We ran r²SCAN on the MnNiSn(110) surface (F$\bar{4}$3m) (4.1-Å-thick slab) and found that its γ$_{surf}$ is 1.3 J/m².

We ran EAM (force field) on the AgCu$_5$(110) surface (P4/mmm) (7.5-Å-thick slab) and found that its γ$_{surf}$ is 1.2 J/m².

When the Hf$_3$N(11$\bar{2}$0) surface (R$\bar{3}$c) (11.0-Å-thick slab) is calculated with WC (remark: doubtful: it includes the strain energy of another functional's geometry), the γ$_{surf}$ is 2.7 J/m².

We ran r²SCAN on the (10-10) surface of BaRh2In (R-3m) (4.0 Å film) and found that its γ$_{surf}$ is 1.0 J/m².

We ran PBEsol on the (11-20) surface of Sc2TeSe (P-6m2) (9.7 Å film) and found that its γ$_{surf}$ is 0.9 J/m².

We ran r²SCAN+D3(BJ) on the V$_3$Mo$_3$Si$_2$(10$\bar{1}$0) surface (R32) (9.7-Å-thick slab) and found that its γ$_{surf}$ is 3.5 J/m².

We ran PBEsol on the (10-10) surface of YNi2Ga (P63/mmc) (10.6 Å film) and found that its γ$_{surf}$ is 2.0 J/m².

When the (11-20) surface of wurtzite AlAs (P63mc) (10.0 Å film) is calculated with PET-OMAD-S (machine-learned potential), the γ$_{surf}$ is 0.7 J/m².

We ran HSE06 on the Ru$_3$Ga$_2$Al(010) surface (Cmmm) (19.0-Å-thick slab) (remark: doubtful: it includes the strain energy of another functional's geometry) and found that its γ$_{surf}$ is 2.0 J/m².

When the ZrGe$_3$(001) surface (Cmcm) (11.5-Å-thick slab) is calculated with PET-OMat-S (machine-learned potential), the γ$_{surf}$ is 0.9 J/m².

When the Mn$_2$Fe$_5$Co(11$\bar{2}$0) surface (P3m1) (4.9-Å-thick slab) is calculated with MEAM (force field) (remark: doubtful: the cells may differ in a second way, such as a distortion that only some of them made, so their differences needn't come from the stated change), the γ$_{surf}$ is 2.1 J/m².

When the (10-10) surface of MgYNi2Si2 (P-3m1) (10.5 Å film) is calculated with MACE-MPA-0 (machine-learned potential), the γ$_{surf}$ is 1.8 J/m².

We ran r²SCAN on the Au$_2$GaSn$_2$(010) surface (Cmc2$_1$) (19.4-Å-thick slab) and found that its γ$_{surf}$ is 0.6 J/m².

When the L10 PtHg(110) surface (12.6-Å-thick slab) is calculated with SG4 (remark: doubtful: it includes the strain energy of another functional's geometry), the γ$_{surf}$ is 1.2 J/m².

When the BaMgCu$_2$(11$\bar{2}$0) surface (P6$_3$/mmc) (9.0-Å-thick slab) is calculated with r²SCAN, the γ$_{surf}$ is 0.7 J/m².

When the Mg$_3$Y$_3$PtSi$_2$(10$\bar{1}$0) surface (P$\bar{6}$2m) (12.4-Å-thick slab) is calculated with LDA (remark: doubtful: it includes the strain energy of another functional's geometry), the γ$_{surf}$ is 1.5 J/m².

When the ScRhCu$_2$(100) surface (I4/mmm) (5.5-Å-thick slab) is calculated with HSE06 (remark: doubtful: it includes the strain energy of another functional's geometry), the γ$_{surf}$ is 1.9 J/m².

When the Hf$_4$C$_2$AsSe(11$\bar{2}$0) surface (P$\bar{6}$m2) (6.8-Å-thick slab) is calculated with r²SCAN, the γ$_{surf}$ is 2.2 J/m².

When the InNiF$_6$(10$\bar{1}$0) surface (R$\bar{3}$) (7.3-Å-thick slab) is calculated with MACE-MPA-0 (machine-learned potential), the γ$_{surf}$ is 0.5 J/m².

We ran r²SCAN on the (100) surface of AgAuCuSn (P21/m) (10.2 Å film) and found that its γ$_{surf}$ is 0.6 J/m².

We ran HSE06 on the Ni$_4$ZnAl$_3$(110) surface (P4/mmm) (10.1-Å-thick slab) (remark: doubtful: it includes the strain energy of another functional's geometry) and found that its γ$_{surf}$ is 1.7 J/m².

When the RaAg$_2$SiSe$_4$(001) surface (I222) (12.5-Å-thick slab) is calculated with PET-MAD-S 1.6 (machine-learned potential) (remark: doubtful), the γ$_{surf}$ is 0.3 J/m².

We ran PBEsol on the FeCo$_2$Ni(110) surface (P4mm) (3.5-Å-thick slab) and found that its γ$_{surf}$ is 2.8 J/m².

We ran HISS on the Zr$_2$Ni$_3$Sn$_2$(11$\bar{2}$0) surface (R3m) (10.9-Å-thick slab) (remark: doubtful: it includes the strain energy of another functional's geometry) and found that its γ$_{surf}$ is 1.9 J/m².